Sc5Hf5Si6 (Amm2) / r2SCAN / net moment: 0.00 μB/atom
ThPd2Zn9 (#141) / r2SCAN / net moment: 0.00 μB/atom
Ta2N (P-31m) / r2SCAN / net moment: 0.00 μB/atom
Tl2CuNbS4 (#70) / r2SCAN / net moment: 0.00 μB/atom
ordered GeTe0.75Se0.25 (#2) / r2SCAN+D4 / net moment: 0.00 μB/atom
RbNi3As2 (#12) / r2SCAN / net moment: 0.00 μB/atom
CaFe6Al6 (#71) / r2SCAN / net moment: 0.91 μB/atom
LuCrO4 (#141) / HSE06 / net moment: 0.00 μB/atom
Pd2CdAl (#123) / r2SCAN / net moment: 0.00 μB/atom
YZrCo6 (#160) / r2SCAN / net moment: 0.96 μB/atom
Au3(BN4O12)(NO2)4(NO3)12 (P-1) / HSE06+D3 / net moment: 0.00 μB/atom
Bi16Sc15TaO48 (R3) / r2SCAN / net moment: 0.00 μB/atom
CsTmZnSe3 (#63) / r2SCAN+rVV10 (remark: 4f moments left out) / net moment: 0.00 μB/atom
HfTi6Sn4 (#194) / r2SCAN (remark: the magnetic order is undecided) / net moment: 0.05 μB/atom
Li60BiTa11O60 (#12) / r2SCAN / net moment: 0.00 μB/atom
Cr8Ti7SnF48 (#139) / r2SCAN+U (remark: the magnetic order is undecided) / net moment: 0.25 μB/atom
hexagonal GdPdAl / r2SCAN (remark: the magnetic order is undecided) / net moment: 2.46 μB/atom
Ba6Ca2Ru3TaO18 (#156) / r2SCAN / net moment: 0.00 μB/atom
C15b HfNi5 / r2SCAN / net moment: 0.24 μB/atom
FeAl15Sb12As4 (#160) / r2SCAN+rVV10 / net moment: 0.00 μB/atom
Y2IrO6 (P21/c) / r2SCAN / net moment: 0.00 μB/atom
ScMo (#221) / r2SCAN / net moment: 0.00 μB/atom
Bi3(Se2O5)(SeO3)3F (#4) / r2SCAN / net moment: 0.00 μB/atom
DyTl3 (#221) / r2SCAN (remark: 4f moments left out) / net moment: 0.00 μB/atom